Computed values

| Formula | Space group | System | Method | Remark | Result |
|---|---|---|---|---|---|
| WTaNb | Imma | - | DFT (LDA) | - | density of states within about 0.2 eV of the Fermi energy 0.431 states/eV per atom |
| hexagonal InNi3 | - | +4.5% biaxial strain in the (11-20) plane, other dimensions held | N12 | - | density of states within about 0.2 eV of the Fermi energy 1.314 states/eV per atom; degree of spin polarisation around E_F -30.37 %; largest local magnetic moment (spin contribution) 0.143 Bohr magnetons; strain energy E_s 48.64 meV per atom; average in-plane stress (σ_xx + σ_yy)/2 (tensile > 0) 12.68 GPa |
| TaNbCu3Al3 | P4mm | +1.5% biaxial strain in the (001) plane | HSEsol | - | density of states within about 0.2 eV of the Fermi energy 0.352 states/eV per atom; strain energy E_s 4.580 meV per atom; average in-plane stress (σ_xx + σ_yy)/2 (tensile > 0) 3.212 GPa |
| Nb2Ni3 | Immm | on the lattice of Nb2Pt3 | DFT (r2SCAN) | - | density of states within about 0.2 eV of the Fermi energy 0.913 states/eV per atom |
| GaV | Cmcm | +0.75% biaxial strain in the (001) plane | r2SCAN+SOC | - | density of states within about 0.2 eV of the Fermi energy 0.489 states/eV per atom; ⟨v_F⟩ 2.952 10⁵ m/s; strain energy E_s 1.063 meV per atom; average in-plane stress (σ_xx + σ_yy)/2 (tensile > 0) 1.566 GPa |
| InAuPd4 | C2/m | at 9 GPa | r2SCAN+SOC | - | density of states within about 0.2 eV of the Fermi energy 0.400 states/eV per atom |
| Ni5Nb | Cmmm | - | OFR2 | - | density of states within about 0.2 eV of the Fermi energy 0.875 states/eV per atom |
| GaMgZn2Sr | I4mm | - | DFT (PBEsol) | - | density of states within about 0.2 eV of the Fermi energy 0.487 states/eV per atom; Drude ħω_p (rms average over x, y and z) 5.365 eV; basal-plane Drude plasma energy ħω_p 5.339 eV; bare c-axis plasma frequency ω_p,c 5.417 eV; product of resistivity and electron mean free path, averaged over directions 12.55 10⁻¹⁶ Ω m²; basal-plane ρλ 11.98 10⁻¹⁶ Ω m² |
| MgBa2 | I4/mmm | - | DFT (PBEsol) | - | density of states within about 0.2 eV of the Fermi energy 1.250 states/eV per atom; ⟨v_F⟩ 3.302 10⁵ m/s; isotropic shear modulus μ (Hill approximation) 8.66 GPa; VRH-averaged elastic modulus E 21.10 GPa; single-crystal elastic constant C11 23.09 GPa; single-crystal elastic constant C12 8.29 GPa |
| CuNiH3 | Pm-3m | - | r2SCAN+rVV10 | - | density of states within about 0.2 eV of the Fermi energy 0.144 states/eV per atom |
| InGeS | P4/nmm | - | hybrid DFT (HSE06) | - | density of states within about 0.2 eV of the Fermi energy 0.283 states/eV per atom |
| ZnCuAuHf | F-43m | - | HSEsol | - | density of states within about 0.2 eV of the Fermi energy 0.260 states/eV per atom; ⟨v_F⟩ 6.958 10⁵ m/s |
| AuScGe | P63mc | - | DFT (r2SCAN) | - | density of states within about 0.2 eV of the Fermi energy 0.320 states/eV per atom |
| Pt2Zr | I4/mmm | - | hybrid DFT (HSE06) | - | density of states within about 0.2 eV of the Fermi energy 0.398 states/eV per atom; ⟨v_F⟩ 4.607 10⁵ m/s |
| SnPd2AgAu2 | P-4m2 | - | DFT (r2SCAN) | - | density of states within about 0.2 eV of the Fermi energy 0.340 states/eV per atom; Drude ħω_p (rms average over x, y and z) 4.593 eV; basal-plane Drude plasma energy ħω_p 4.541 eV; bare c-axis plasma frequency ω_p,c 4.695 eV; product of resistivity and electron mean free path, averaged over directions 17.15 10⁻¹⁶ Ω m²; basal-plane ρλ 18.32 10⁻¹⁶ Ω m² |
| Co4RhTa | F-43m | - | r2SCAN+rVV10 | - | density of states within about 0.2 eV of the Fermi energy 1.038 states/eV per atom; degree of spin polarisation around E_F -56.00 %; largest local magnetic moment (spin contribution) 1.858 Bohr magnetons |
| RuMnTe4 | P2/m | - | DFT (LDA) | - | density of states within about 0.2 eV of the Fermi energy 0.674 states/eV per atom; degree of spin polarisation around E_F -13.10 %; largest local magnetic moment (spin contribution) 2.954 Bohr magnetons |
| Pt2RhMo3 | P4/mmm | - | WC | - | density of states within about 0.2 eV of the Fermi energy 0.751 states/eV per atom |
| TiCo2Ga | Fm-3m | +4.5% biaxial strain in the (001) plane, other dimensions held | DFT (r2SCAN) | doubtful | density of states within about 0.2 eV of the Fermi energy 0.454 states/eV per atom; ⟨v_F⟩ 3.540 10⁵ m/s; degree of spin polarisation around E_F 37.25 %; largest local magnetic moment (spin contribution) 0.960 Bohr magnetons; strain energy E_s 58.18 meV per atom; average in-plane stress (σ_xx + σ_yy)/2 (tensile > 0) 15.15 GPa |
| SnTiGe2Te2 | P4mm | +2.4% uniaxial strain along [001] | rev-vdW-DF2 | - | density of states within about 0.2 eV of the Fermi energy 0.477 states/eV per atom; strain energy E_s 2.510 meV per atom; σ (uniaxial, tension positive) 1.350 GPa |
| ZnNiRuTi | Pmmm | - | HISS | - | density of states within about 0.2 eV of the Fermi energy 0.178 states/eV per atom; ⟨v_F⟩ 4.144 10⁵ m/s |
| Ir3WTi4 | I4/mmm | - | LAK | - | density of states within about 0.2 eV of the Fermi energy 0.498 states/eV per atom |
| Cr2La2O3S2 | I4/mmm | - | DFT (PBEsol) | not the ground state | density of states within about 0.2 eV of the Fermi energy 0.498 states/eV per atom; degree of spin polarisation around E_F 12.33 % |
| Au2MgBaSi2 | P-3m1 | - | hybrid DFT (HSE06) | - | density of states within about 0.2 eV of the Fermi energy 0.372 states/eV per atom |